First-principles data

- Pca2₁ Hf0.5Zr0.5O2 with 6.25% Sn on the cation sites, lattice-matched to the polar phase's (001) plane under +2% biaxial strain, own minimum-energy orientation, cation disorder from a single Hf15Zr15Sn2O64 SQS: HSE06 on r2SCAN+rVV10 geometries (remark: not checked against measurements) total energy relative to the ferroelectric orthorhombic (Pca2_1) film -12.7 meV per formula unit